Task: estimate the ωB97X-D3(BJ) result for the gas-phase protolysis Ru(CH3)Cp(CO)2 + N2H4 → Ru(NH2NH)(CH3)(CO)2 + CpH.
Answer: Ru-N distance (new bond in the first product) 1.99 Å, Ru-N Mayer bond order (new bond in the first product) 1.11, Hirshfeld charge on the Ru in the first product 0.35 e, H-C distance (new bond in the second product) 1.11 Å and H-C Mayer bond order (new bond in the second product) 0.92